First-principles data

rev-vdW-DF2 run on clean TiN(100) surface, ordered monolayer of the carboxylic acid C11H5F17O2 (R-COOH → RCOO* + ½ H2, R = 1H,1H,2H,2H-perfluorodecyl) (remark: not checked against measurements; a small difference, which magnifies errors) finished: reaction energy ΔE_r per molecule inserted into the monolayer (from 2.80 to 3.20 molecules/nm², negative if downhill) = -3.1 eV, reaction energy ΔE_r per molecule inserted into the monolayer (from 3.20 to 3.74 molecules/nm², negative if downhill) = -2.4 eV
HSE06 run on ZrIr3B4 (P6_3/m, #176), DFT-r2SCAN optimised crystal structure finished: ρλ along the a axis at constant λ = 29.6 ×10⁻¹⁶ Ω m², ρλ along the c axis at constant λ = 11.6 ×10⁻¹⁶ Ω m², ρλ (constant λ, from direction-averaged σ) = 19.5 ×10⁻¹⁶ Ω m²
r2SCAN run on near-interface oxygen vacancy in a-SiO2/a-InGaZnO4, structural model 2, a-SiO2 side, 1.8 Å from interface 2, local coordination 1 In + 1 Si (remark: one site in one model; one charge is only metastable; not converged with the cell's size; the same calculation in HSE06 missed its lab check) finished: thermodynamic charge-state transition energy (+2/+1) measured from the valence band top of amorphous InGaZnO4 = 2.45 eV, thermodynamic charge-state transition energy (+2/0) measured from the valence band top of amorphous InGaZnO4 = 1.96 eV
LAK on r2SCAN geometries run on amorphous In-Ga oxide (In:Ga = 3:1), In atom (bonded to 4 O; 3.44 Å from the defect) at an O vacancy holding one H (charge +1; as H on metal; the missing O was bonded to 3 In and 1 Ga; nearest metals Ga at 1.8 Å, In at 2.3 Å, In at 2.4 Å, In at 2.8 Å and In at 3.7 Å) (remark: such values missed their lab check, which had only other elements; a learned potential made the glass) finished: ¹¹⁵In NQCC (C_Q) = -270 MHz
LDA run on polar orthorhombic (Pca21) ZrO2 with Ge on 9.38% of the cation sites, stress-free, one quasi-random Zr29Ge3O64 cell (remark: not checked against measurements) finished: mean optical dielectric constant = 5.41
r2SCAN+rVV10 run on W(CO)6 on hydroxylated h-La2O3(0001) (10.0 OH/nm²), undissociated, 0.83 molecules/nm² (remark: one of several forms of this termination; the surface is metastable, as it has a lower form; a bond of the surface opens) finished: deformation energy of the substrate = 2.67 eV, distortion energy of the adsorbate, E_dist,ads = 2.29 eV, adsorbate-surface interaction energy relative to the deformed fragments = -6.45 eV, nonlocal correlation contribution to the adsorption energy (dispersion) = -0.56 eV
r2SCAN run on Cl_O defect in a-In-Ga-Zn-O with a cation ratio of In:Ga:Zn = 2:2:1, charge -1, as a chloride ion, with two electrons trapped near it, with Cl bonded to In at 2.56 Å, In at 2.66 Å (remark: a learned potential made the glass) finished: highest local vibrational mode frequency of the defect (harmonic, frozen host) = 248 cm-1, net atomic charge of that Cl from Bader analysis = -0.66 e
rev-vdW-DF2 run on Cu(111) slab with a single As-for-Cu substitution at 4.1 Å depth finished: As height above the topmost atoms of the clean surface = -4.13 angstrom, off-site displacement of As = 0.02 angstrom, distance between As and the closest Cu atom = 2.58 angstrom, AIM atomic charge q_As = -0.24 e, greatest distance moved by a host atom = 0.05 angstrom